Task: estimate the DFT-LDA result for Cs2CdHgCl6 [Fm-3m] (remark: doubtful: the cell and its end members may not have kept one structure).
Answer: energy of mixing from CsCdCl3 and CsHgCl3 in the Pm-3m structure 2.017 meV/atom